NH4In(C2O4)2·2H2O (space group #180); r2SCAN+rVV10; cell volume per atom 11.0 Å^3/atom
Sr2ZnO3 (space group #71); DFT (r2SCAN); computed band gap 1.45 eV
HfSeS (space group #11); r2SCAN+rVV10; electron effective mass m* along a direction tilted 5° from the reciprocal axis a* 0.46 m_e; electron effective mass along b 0.61 m_e; effective mass of electrons at an angle of 5° to the crystallographic c axis 2.1 m_e
C22H19CuN3O5S (space group #1); r2SCAN+rVV10; average partial charge on nitrogen by Bader partitioning -1.38 e; average partial charge on hydrogen by Bader partitioning 0.11 e; average partial charge on copper by Bader partitioning 1.13 e; average partial charge on carbon by Bader partitioning 0.19 e; average partial charge on oxygen by Bader partitioning -1.29 e; average partial charge on sulfur by Bader partitioning 3.21 e